Calculated properties

Within CCSD(T) with measured sublimation enthalpies and rev-vdW-DF2's formation energy of the solid, the reaction Cu(P(CH3)3)(acac)(g) + 2 Al(CH3)3(g) → CuAl(s) + Al(acac)(CH3)2(g) + P(CH3)3(g) + 4 CH3(g) (acac: acetylacetonate) is found to have a reaction enthalpy at 298 K of 4.22 eV. the reaction Ir(hfac)(CO)2(g) + HCOOH(g) → Ir(s) + 2 CF3CHO(g) + 4 CO(g) + 1/2 H2(g) (hfac: hexafluoroacetylacetonate) was studied in ωB97M(2) with measured sublimation enthalpies (remark: the same calculation in ωB97M-V missed its lab check), where its reaction enthalpy at 298 K equals 3.43 eV. Within ωB97M-V with measured sublimation enthalpies and rev-vdW-DF2's formation energy of the solid, TiSi2(s) formation via TiI4(g) + 10 SiH2I2(g) → TiSi2(s) + 8 SiHI3(g) + 6 H2(g) (remark: this method missed its lab check) is found to have a reaction enthalpy at 298 K of -1.38 eV. the reaction ScCp2Cl(g) + SiH3CH3(g) → ScSi(s) + 29/14 CpH(g) + 9/14 CH4(g) + HCl(g) was studied in ωB97M-V with measured sublimation enthalpies and rev-vdW-DF2's formation energy of the solid (remark: this method missed its lab check), where its reaction enthalpy at 298 K equals 2.68 eV. Within ωB97M-V with measured sublimation enthalpies, the reaction CoCp(CO)2(g) + 5/14 (CH3)3CNH2(g) → Co(s) + 15/14 CpH(g) + 5/14 CH3C(CH2)NH2(g) + 2 CO(g) (remark: this method missed its lab check) is found to have a reaction enthalpy at 298 K of 0.49 eV. Within CCSD(T) with measured sublimation enthalpies, the reaction Pt(CH3)3Cp(g) + CH3CH2I(g) + 2 H2(g) → Pt(s) + CpH(g) + C2H4(g) + 3 CH4(g) + HI(g) is found to have a reaction enthalpy at 298 K of -2.40 eV. the reaction Al(CH3CH(CH2)CH3)3(g) + RuCp2(g) → RuAl(s) + 23/8 CH3C(CH2)CH3(g) + 7/2 CH3CCH(g) was studied in CCSD(T) with measured sublimation enthalpies and rev-vdW-DF2's formation energy of the solid, where its reaction enthalpy at 298 K equals 5.12 eV. the reaction Co(iPr-dad)2(g) + 2 SiH3CH3(g) → CoSi2(s) + 2 CH3CCH(g) + 4 C2H4(g) + 4 HCN(g) + 8 H2(g) (iPr-dad: 1,4-diisopropyl-1,4-diazabutadiene) was studied in ωB97M-V with measured sublimation enthalpies and rev-vdW-DF2's formation energy of the solid (remark: this method missed its lab check), where its reaction enthalpy at 298 K equals 11.53 eV. the reaction MoCp2Cl2(g) + 4 Zn(C2H5)2(g) → Mo(s) + 2 Zn(C2H5)Cl(g) + 2 Zn(g) + 2 CpH(g) + 6 C2H4(g) + 2 H2(g) was studied in ωB97M-V with measured sublimation enthalpies (remark: this method missed its lab check), where its reaction enthalpy at 298 K equals 3.98 eV. the reaction 5 MoOCl4(g) + 26 SiH3Cl(g) → Mo5Si3(s) + 5 SiCl4(g) + 13 SiCl2(g) + 5 SiO(g) + 39 H2(g) was studied in ωB97M(2) with measured sublimation enthalpies and rev-vdW-DF2's formation energy of the solid (remark: the same calculation in ωB97M-V missed its lab check), where its reaction enthalpy at 298 K equals 3.72 eV. the reaction Mo(N(CH3)2)4(g) + 2 SiH3CH3(g) → MoSi2(s) + 4 CH3NCH2(g) + 5 H2(g) + 2 CH3(g) was studied in ωB97M-V with measured sublimation enthalpies and rev-vdW-DF2's formation energy of the solid (remark: this method missed its lab check), where its reaction enthalpy at 298 K equals 4.45 eV. the reaction Ni(Me-amd)2(g) + 4 NH3(g) → Ni(s) + 8 HCN(g) + 11 H2(g) (Me-amd: N,N'-dimethylacetamidinate) was studied in ωB97M-V with measured sublimation enthalpies (remark: this method missed its lab check), where its reaction enthalpy at 298 K equals 12.16 eV. the reaction Ru(EtCp)(dmpd)(g) + CH3OH(g) → Ru(s) + Hdmpd(g) + EtCpH(g) + HCHO(g) (EtCpH: 1-ethylcyclopentadiene, Hdmpd: 2,4-dimethyl-1,3-pentadiene, dmpd: 2,4-dimethylpentadienyl) was studied in ωB97M(2) with measured sublimation enthalpies (remark: the same calculation in ωB97M-V missed its lab check), where its reaction enthalpy at 298 K equals 1.11 eV. Within ωB97M(2) with measured sublimation enthalpies and rev-vdW-DF2's formation energy of the solid, the reaction 3/2 [RhCl3]2(g) + 7/2 Si2H6(g) → Rh3Si4(s) + 3 SiHCl3(g) + 9 H2(g) (remark: the same calculation in ωB97M-V missed its lab check) is found to have a reaction enthalpy at 298 K of -20.30 eV. Within ωB97M(2) with measured sublimation enthalpies and rev-vdW-DF2's formation energy of the solid, the overall reaction 2 Ni(CH2CHCH2)2(g) + 3 SiH2Cl2(g) ⟶ Ni2Si(s) + 2 SiHCl3(g) + 4 CH3CHCH2(g) (remark: the same calculation in ωB97M-V missed its lab check) is found to have a reaction enthalpy at 298 K of -2.89 eV. Within ωB97M(2) with measured sublimation enthalpies and rev-vdW-DF2's formation energy of the solid, the reaction 5 Ti(CH3)2Cp2(g) + 3/2 Si3H8(g) → Ti5Si3(s) + 10 CpH(g) + 5 C2H4(g) + 3 H2(g) + 3/2 SiH4(g) (remark: the same calculation in ωB97M-V missed its lab check) is found to have a reaction enthalpy at 298 K of 6.78 eV. the decomposition reaction W(C6H6)2(g) → W(s) + 2C6H6(g) was studied in ωB97M(2) with measured sublimation enthalpies (remark: the same calculation in ωB97M-V missed its lab check), where its reaction enthalpy at 298 K equals -1.69 eV. the reaction Cu(acac)2(g) + 2/7 (CH3)3CNH2(g) → Cu(s) + 2 CH3CHO(g) + 16/7 CH3CCH(g) + 2/7 CO(g) + 2/7 NO(g) + 5/7 O2(g) (acac: acetylacetonate) was studied in ωB97M-V with measured sublimation enthalpies (remark: this method missed its lab check), where its reaction enthalpy at 298 K equals 8.57 eV.